First-principles data

r²SCAN predicts that M-type GdTaO₄ (C2/c, #15) has a rms displacement along one axis at 0 K (Gd) of 0.030 Å, a rms displacement along one axis at 0 K (Ta) of 0.027 Å and a rms displacement along one axis at 0 K (O) of 0.055 Å.
r2SCAN+U gives AlCrF6 (R-3) a rms displacement along one axis at 0 K (Al) of 0.043 Å, a rms displacement along one axis at 0 K (Cr) of 0.036 Å and a rms displacement along one axis at 0 K (F) of 0.058 Å.
r²SCAN predicts that orthorhombic AgPd₂(PO₄)₂ (Fddd, #70) has a rms displacement along one axis at 0 K (Ag) of 0.040 Å, a rms displacement along one axis at 0 K (Pd) of 0.035 Å, a rms displacement along one axis at 0 K (P) of 0.039 Å and a rms displacement along one axis at 0 K (O) of 0.058 Å.
r²SCAN predicts that monoclinic Na₂HPO₄ (P2₁/c, #14) has a rms displacement along one axis at 0 K (Na) of 0.069 Å, a rms displacement along one axis at 0 K (H) of 0.121 Å, a rms displacement along one axis at 0 K (P) of 0.045 Å and a rms displacement along one axis at 0 K (O) of 0.065 Å.
r²SCAN predicts that trigonal Ba₃ZrNb₂O₉ (P3̄m1, #164) has a rms displacement along one axis at 0 K (Ba) of 0.036 Å, a rms displacement along one axis at 0 K (Zr) of 0.031 Å, a rms displacement along one axis at 0 K (Nb) of 0.030 Å and a rms displacement along one axis at 0 K (O) of 0.058 Å.
r²SCAN gives tetragonal DyBi₂O₄Cl (P4/mmm, #123) a rms displacement along one axis at 0 K (Dy) of 0.031 Å, a rms displacement along one axis at 0 K (Bi) of 0.030 Å, a rms displacement along one axis at 0 K (O) of 0.055 Å and a rms displacement along one axis at 0 K (Cl) of 0.065 Å.